{"compound": "C2O2Rb", "space_group": "C2/m", "system": "on the lattice of CsC2O2", "method": "HLE16", "direction-averaged optical dielectric constant": 2.119, "static refractive index n(0) averaged over directions": 1.456}
{"compound": "Be2Hg2MgS6Zn", "space_group": "Cm", "method": "GGA-PBEsol", "direction-averaged optical dielectric constant": 6.477, "static refractive index n(0) averaged over directions": 2.545}
{"compound": "BaSiF6", "space_group": "Fm-3m", "method": "GGA-PBEsol", "direction-averaged optical dielectric constant": 1.824, "static refractive index n(0) averaged over directions": 1.351, "extraordinary minus ordinary refractive index": 0.000, "frequency of the lowest Γ-point optical mode (negative values denote imaginary frequencies) [cm⁻¹]": -28.62}
{"compound": "CaS3", "space_group": "Aea2", "system": "on the lattice of SrS3", "method": "r²SCAN", "remark": "doubtful", "direction-averaged optical dielectric constant": 4.896, "static refractive index n(0) averaged over directions": 2.213}
{"compound": "BaH8PdPtSr", "space_group": "Cm", "method": "r²SCAN", "direction-averaged optical dielectric constant": 4.700, "static refractive index n(0) averaged over directions": 2.168}
{"compound": "AlCsS2", "space_group": "Ama2", "method": "GGA-PBEsol", "direction-averaged optical dielectric constant": 3.307, "static refractive index n(0) averaged over directions": 1.819}
{"compound": "CdSnSeO6", "space_group": "P312", "method": "GGA-PBEsol", "remark": "doubtful", "direction-averaged optical dielectric constant": 4.580, "static refractive index n(0) averaged over directions": 2.140, "extraordinary minus ordinary refractive index": -0.136}
{"compound": "BeHg3S4", "space_group": "P-43m", "method": "GGA-PBEsol", "remark": "doubtful", "direction-averaged optical dielectric constant": 9.297, "static refractive index n(0) averaged over directions": 3.049}
{"compound": "cubic SeZn", "system": "at 2 GPa", "experimental value": "SeZn (F-43m) at ambient pressure: electronic permittivity = 5.7, refractive index = 2.4 (infrared)", "method": "HLE16", "direction-averaged optical dielectric constant": 5.115, "static refractive index n(0) averaged over directions": 2.262, "extraordinary minus ordinary refractive index": 0.000}
{"compound": "AgCs2F4Rb", "space_group": "Immm", "method": "r²SCAN", "direction-averaged optical dielectric constant": 2.437, "static refractive index n(0) averaged over directions": 1.561}
{"compound": "Br6RbScSn", "space_group": "P312", "method": "GGA-PBEsol", "direction-averaged optical dielectric constant": 3.728, "static refractive index n(0) averaged over directions": 1.931}
{"compound": "As2Ca2Sr", "space_group": "P-3m1", "system": "+2.4% biaxial strain in the (0001) plane", "method": "PBEsol+D3(BJ)", "direction-averaged optical dielectric constant": 7.623, "static refractive index n(0) averaged over directions": 2.761, "extraordinary minus ordinary refractive index": 0.127}
{"compound": "CdO3Sn", "space_group": "R3c", "method": "r²SCAN+D3(BJ)", "direction-averaged optical dielectric constant": 4.509, "static refractive index n(0) averaged over directions": 2.123}
{"compound": "CdPbSr2Te4", "space_group": "P2/m", "method": "GGA-PBEsol", "remark": "doubtful", "direction-averaged optical dielectric constant": 10.07, "static refractive index n(0) averaged over directions": 3.173}
{"compound": "Al2O3", "space_group": "C2/m", "experimental value": "Al2O3 (amorphous): electronic permittivity = 3.2; Al2O3 (phase not stated): refractive index = 1.765 (calcined alumina, at least 99.1% pure)", "method": "r²SCAN+D3(BJ)", "direction-averaged optical dielectric constant": 3.040, "static refractive index n(0) averaged over directions": 1.744}
{"compound": "AuCsTe2Zn", "space_group": "Cmme", "method": "GGA-PBEsol", "direction-averaged optical dielectric constant": 6.978, "static refractive index n(0) averaged over directions": 2.642}
{"compound": "GeI6Na2Sn", "space_group": "R3", "method": "r²SCAN", "direction-averaged optical dielectric constant": 4.712, "static refractive index n(0) averaged over directions": 2.171}
{"compound": "kesterite Ag2Se4SiZn", "method": "r²SCAN", "direction-averaged optical dielectric constant": 7.054, "static refractive index n(0) averaged over directions": 2.656}
{"compound": "La3NOS2", "space_group": "C2/m", "method": "r²SCAN+D4", "direction-averaged optical dielectric constant": 5.592, "static refractive index n(0) averaged over directions": 2.365}
{"compound": "BrCs2I4OTa", "space_group": "I4mm", "method": "GGA-PBEsol", "remark": "doubtful", "direction-averaged optical dielectric constant": 4.319, "static refractive index n(0) averaged over directions": 2.078}
{"compound": "Na2PbCl4", "space_group": "Cmmm", "method": "LDA", "direction-averaged optical dielectric constant": 3.160, "static refractive index n(0) averaged over directions": 1.778}
{"compound": "Cs2I6Th", "space_group": "P-3m1", "method": "r²SCAN", "direction-averaged optical dielectric constant": 3.462, "static refractive index n(0) averaged over directions": 1.861, "extraordinary minus ordinary refractive index": -0.032}
{"compound": "wurtzite-stannite Cu2MgS4Si", "system": "+0.5% biaxial strain in the (001) plane", "method": "r²SCAN+D4", "direction-averaged optical dielectric constant": 6.005, "static refractive index n(0) averaged over directions": 2.450}
{"compound": "Ba2SrO3", "space_group": "Immm", "system": "+3% uniaxial strain along [010], other dimensions held", "method": "r²SCAN+D3(BJ)-ATM", "direction-averaged optical dielectric constant": 3.769, "static refractive index n(0) averaged over directions": 1.942}